First-principles data

1. Ra2NpN3 [Cmme, No. 67]: r²SCAN shifted to the HSE06 gap calculated absorption edge offset above Eg 0.14 eV, photon energy at which the direct absorption coefficient reaches 10 μm⁻¹ 1.62 eV, direct absorption coefficient at 589 nm 26 per μm, photovoltaic efficiency limit of a 0.5 μm film from direct optical transitions 28.1 %
2. CoNi8 [I4/mmm]: r2SCAN meta-GGA mass per unit volume 9.13 g/cm3
3. BeIn2Cl4 [I-42m, No. 121]: r²SCAN+rVV10 electron DOS effective mass 0.22 m0, effective conduction band density of states (300 K) 2.6e+18 cm⁻³, energy difference between the first and second conduction bands 2.42 eV, effective mass of a hole (m*h) 0.086 m0, hole density-of-states effective mass 0.55 m0, valence-band effective DOS at 300 K 1e+19 cm⁻³
4. BaSrAu [Pbca, No. 61]: r2SCAN meta-GGA number of electrons in occupied 5p states per Ba atom 6.0, centre of gravity of the occupied Ba 5p states with respect to the Fermi energy -14.48 eV, number of electrons in occupied 5d states per Au atom 9.9, centre of gravity of the occupied Au 5d states with respect to the Fermi energy -4.77 eV
5. C2H4AgN3S2 [P21/c, No. 14]: r²SCAN + spin-orbit coupling valence-band spin splitting Δv 0.00 meV, valence-band spin-splitting constant 0.00 eV Å, spin-splitting energy ΔE (CB) 0.00 meV, SOC-induced spin-splitting parameter α (conduction band) 0.00 eV Å
6. MgMnB14 [Imma]: r2SCAN meta-GGA net magnetization 0.0 μB/atom
7. Ba5Si2Te [I4/mcm, No. 140]: r2SCAN meta-GGA spin contribution to the total magnetic moment with SOC 1.31 μB per formula unit
8. BaSr2TeO6 [R-3]: r2SCAN meta-GGA electron DOS effective mass 0.45 m0, effective conduction band density of states (300 K) 7.7e+18 cm⁻³, energy difference between the first and second conduction bands 0.95 eV, effective mass of a hole (m*h) 2.8 m0, hole density-of-states effective mass 5.3 m0, valence-band effective DOS at 300 K 3.1e+20 cm⁻³
9. CsTb2Ag3Te5 [Cmcm, No. 63]: r²SCAN+rVV10 electric field gradient Vzz at Cs 4.03 ×10²¹ V/m², cesium electric field gradient (EFG) asymmetry parameter 0.39, Cs quadrupolar coupling magnitude 0.334 MHz, max. NQR freq. (Cs) 0.071 MHz
10. Ti4MoPd [P4/mmm, No. 123]: r2SCAN meta-GGA free-carrier plasma frequency 4.07 eV, Fermi-surface rms average of vF 3.04 ×10⁵ m/s, interconnect figure of merit ρλ 9.48 ×10⁻¹⁶ Ω m², smallest intraband plasma frequency 2.77 eV, maximum plasma frequency 4.58 eV, electrical resistivity times electron mean free path (ρ·λ) for transport along the best axis 7.52 ×10⁻¹⁶ Ω m²
11. Cs2Sb3O(PO4)3 [P-1]: r2SCAN meta-GGA effective hole mass 16° away from the [110] direction 4.8 m0, effective hole mass 4° away from the [1−10] direction 6.7 m0, hole effective mass mh* at 5° from the (001) normal 33 m0
12. SrCoZnGe2 [I-4m2, No. 119]: r2SCAN meta-GGA mean atomic volume 19 A^3/atom
13. PrPdIn [P-62m, No. 189]: r2SCAN meta-GGA R at λ = 450 nm 45 %, R at λ = 550 nm 53 %, R at λ = 633 nm 50 %, R at λ = 650 nm 51 %
14. Na2PuSbSe4 [P2/m, No. 10]: r²SCAN+rVV10 average net Bader charge per Na atom 0.86 e, average net Bader charge per Pu atom 1.72 e, average net Bader charge per Sb atom 1.08 e, average net Bader charge per Se atom -1.13 e
15. SrAgZn2Ge [Imm2]: r2SCAN meta-GGA calculated bandgap energy 0.0 eV
16. Pr4O3Br4 [Pmm2, No. 25]: r2SCAN meta-GGA (remark: 4f levels left out) convex hull distance ΔE_hull 0.0 meV atom⁻¹, mass per unit volume 6.04 g/cm3